{"compound": "pristine surface of amorphous InGaZnO4", "system": "surface Zn atom (bonded to 3 O, and to C of the adsorbate; 1.6 Å below the adsorbate-free surface's top heavy atom) beside intact adsorbed InEt3, coverage 0.86 per nm²", "method": "r2SCAN+rVV10", "remark": "one small patch, and a learned potential made the glass; at best metastable, as a reacted form is lower", "min. Zn-O bond distance [Å]": 1.90, "longest Zn-O bond distance [Å]": 2.04, "surface–adsorbate Zn–C bond length [Å]": 2.28}